Computed values

Within r2SCAN+rVV10, YMgI5 (space group I4/m) is found to have a density of 4.44 g/cm^3, an energy relative to the most stable decomposition products of 95 meV/atom and an atomisation energy per atom of 3.27 eV per atom. RhSiTe (space group P-3m1) was studied in r2SCAN+D4, where its density equals 6.97 g/cm^3 and its N(E_F) equals 0.546 per eV per atom. Within DFT (r2SCAN), KNbO2 (space group P63/mmc) is found to have a density of 5.39 g/cm^3, an energy relative to the most stable decomposition products of 20 meV/atom and an atomisation energy per atom of 5.57 eV per atom. Within DFT (r2SCAN), orthorhombic SrPbO3 (space group Pnma) is found to have a density of 7.71 g/cm^3, an energy relative to the most stable decomposition products of -23 meV/atom and an atomisation energy per atom of 4.56 eV per atom. Experiment gives it a density of 7.79 g/cm³ (orthorhombic distorted perovskite). BaSbO2I (space group Cmcm) was studied in r2SCAN+rVV10, where its density equals 5.75 g/cm^3, its energy relative to the most stable decomposition products equals -63 meV/atom and its atomisation energy per atom equals 4.54 eV per atom. ordered Cd0.6Zn0.4Cl2 (space group R-3m, rhombohedral) was studied in r2SCAN+rVV10, where its density equals 3.12 g/cm^3, its energy relative to the most stable decomposition products equals 113 meV/atom and its atomisation energy per atom equals 2.68 eV per atom. Within rev-vdW-DF2, LiBO2 (space group I-42d) is found to have a density of 2.86 g/cm^3 and an energy relative to the most stable decomposition products of -31 meV/atom. In experiments on LiBO2 (P21/c), the density is 2.18 g/cm³. Within DFT (r2SCAN), corderoite (Hg3S2Cl2) is found to have a density of 6.60 g/cm^3, an energy relative to the most stable decomposition products of -64 meV/atom and an atomisation energy per atom of 1.96 eV per atom. Experiment gives it a density of 6.895 g/cm³ (α (corderoite), body-centred cubic, directly measured). Within r2SCAN+rVV10, Heusler InAu2Sc is found to have a density of 12.20 g/cm^3, an energy relative to the most stable decomposition products of 8 meV/atom, an atomisation energy per atom of 4.31 eV per atom and a N(E_F) of 0.42 per eV per atom. ScNiAs (space group P-62m) was studied in DFT (r2SCAN), where its density equals 6.51 g/cm^3, its energy relative to the most stable decomposition products equals 39 meV/atom, its atomisation energy per atom equals 4.90 eV per atom and its N(E_F) equals 0.27 per eV per atom. Within vdW-DF-cx, TlBiOF2 (space group P4/nmm) is found to have a density of 8.64 g/cm^3 and an energy relative to the most stable decomposition products of 26 meV/atom. Within DFT (r2SCAN), SmHo2Ni2 (space group C2/m) is found to have a density of 8.87 g/cm^3, an energy relative to the most stable decomposition products of 14 meV/atom and a N(E_F) of 0.76 per eV per atom. Within DFT (r2SCAN), iron germanide (Fe15Ge13) (space group R-3m, rhombohedral) is found to have a density of 7.38 g/cm^3, an energy relative to the most stable decomposition products of 44 meV/atom, an atomisation energy per atom of 4.31 eV per atom and a N(E_F) of 0.54 per eV per atom. Ba2CaO6 (space group C2/c, monoclinic) was studied in r2SCAN+rVV10, where its density equals 5.05 g/cm^3 and its atomisation energy per atom equals 4.79 eV per atom. Ti6CN6 (space group R-3) was studied in DFT (r2SCAN), where its density equals 4.85 g/cm^3, its energy relative to the most stable decomposition products equals 116 meV/atom, its atomisation energy per atom equals 6.63 eV per atom and its N(E_F) equals 0.26 per eV per atom. thulium aluminum sulfide (TmAl3S6) (space group I422, tetragonal) was studied in DFT (r2SCAN), where its density equals 3.32 g/cm^3 and its energy relative to the most stable decomposition products equals 72 meV/atom. Within DFT-PBE, NbNi2Pt6 intermetallic (space group P-31m, trigonal) is found to have a density of 17.14 g/cm^3, an energy relative to the most stable decomposition products of 52 meV/atom, an atomisation energy per atom of 5.83 eV per atom and a N(E_F) of 0.80 per eV per atom. platinum bismuth antimonide (Pt2BiSb) (space group P-6m2, hexagonal) was studied in r2SCAN+rVV10, where its density equals 13.79 g/cm^3, its energy relative to the most stable decomposition products equals 23 meV/atom, its atomisation energy per atom equals 4.73 eV per atom and its N(E_F) equals 0.46 per eV per atom. antiperovskite ZnNi3C was studied in DFT-PBEsol, where its density equals 8.18 g/cm^3 and its N(E_F) equals 0.95 per eV per atom. ScMg3 intermetallic (space group Fm-3m, cubic) was studied in DFT (r2SCAN), where its density equals 2.19 g/cm^3, its energy relative to the most stable decomposition products equals -8 meV/atom, its atomisation energy per atom equals 2.32 eV per atom and its N(E_F) equals 0.52 per eV per atom. lanthanum magnesium silicide (LaMgSi) (space group I4/mmm, tetragonal) was studied in DFT (r2SCAN), where its density equals 4.26 g/cm^3, its energy relative to the most stable decomposition products equals 21 meV/atom and its N(E_F) equals 0.43 per eV per atom. Within DFT (r2SCAN), Li3N (space group P63/m) is found to have a density of 1.40 g/cm^3, an atomisation energy per atom of 2.79 eV per atom and a N(E_F) of 0.024 per eV per atom. In the lab, Li3N (phase not stated) shows a density of 1.27 g/cm³ (hexagonal). CsYRu4As4 (space group P4/mmm) was studied in DFT-PBE, where its density equals 7.14 g/cm^3, its energy relative to the most stable decomposition products equals 16 meV/atom, its atomisation energy per atom equals 4.93 eV per atom and its N(E_F) equals 0.45 per eV per atom. LaYReRu3 (space group P-3m1) was studied in DFT-PBE, where its density equals 10.63 g/cm^3, its atomisation energy per atom equals 6.26 eV per atom and its N(E_F) equals 0.94 per eV per atom. TbNiZn (space group Cmcm) was studied in DFT (r2SCAN), where its density equals 8.54 g/cm^3, its energy relative to the most stable decomposition products equals 74 meV/atom and its N(E_F) equals 0.60 per eV per atom. RbNaAl2GeSi (space group P4/nmm) was studied in DFT (r2SCAN), where its density equals 3.01 g/cm^3, its atomisation energy per atom equals 3.11 eV per atom and its N(E_F) equals 0.143 per eV per atom. Within DFT (r2SCAN), Ge3As2 (space group C2/m, monoclinic) is found to have a density of 4.89 g/cm^3 and an atomisation energy per atom of 3.48 eV per atom. Within DFT (r2SCAN), PdHg2 (space group P-3m1) is found to have a density of 14.26 g/cm^3, an energy relative to the most stable decomposition products of 155 meV/atom, an atomisation energy per atom of 1.70 eV per atom and a N(E_F) of 0.28 per eV per atom. Within r2SCAN+rVV10, ThAs (space group Fm-3m) is found to have a density of 9.48 g/cm^3, an energy relative to the most stable decomposition products of -220 meV/atom, an atomisation energy per atom of 6.35 eV per atom and a N(E_F) of 0.64 per eV per atom. Within r2SCAN+rVV10, mercury indium tantalum oxide (Hg2InTaO6) (space group R-3, rhombohedral) is found to have a density of 10.38 g/cm^3, an energy relative to the most stable decomposition products of 52 meV/atom and an atomisation energy per atom of 4.69 eV per atom. HfSi2 (space group Cmmm) was studied in DFT (r2SCAN), where its density equals 7.90 g/cm^3, its atomisation energy per atom equals 5.69 eV per atom and its N(E_F) equals 0.265 per eV per atom. When HfSi2 (Cmcm) is measured, the density is 7.98 g/cm³ (theoretical (fully dense)). Within DFT (r2SCAN), ThAu4Pb intermetallic (space group F-43m, cubic) is found to have a density of 15.66 g/cm^3, an energy relative to the most stable decomposition products of 183 meV/atom, an atomisation energy per atom of 4.09 eV per atom and a N(E_F) of 0.40 per eV per atom.